Calculated properties

## HfO2 (space group Pca21), F on O's site next to a vacancy of O, charge 0, spin 1/2, on the O site with 3 Hf at a mean 2.10 Å and the O site with 4 Hf at a mean 2.18 Å, about C1 symmetry, nucleus: Hf with 5 O at 2.05 to 2.33 Å and 1 F at 2.33 Å, with the most spin
DD-PBE0 on HSE06 geometries results
remark: the electron may be partly the host's own
net spin on the atom (in its Voronoi cell): 0.237 electrons

## 4H-silicon carbide, defect pair of Be incorporated on the Si sublattice and vanadium incorporated on the Si sublattice, 4H polytype, charge 0, spin 1/2, on the hexagonal site of Si and the quasi-cubic site of Si, about C1 symmetry, nucleus: Si with 4 C at 1.86 to 1.90 Å, 1.86 Å from the atom with the most spin, the highest in isotropic coupling's size of 3 such
r2SCAN on HSE06 geometries results
net spin on the atom (in its Voronoi cell): 0.004 electrons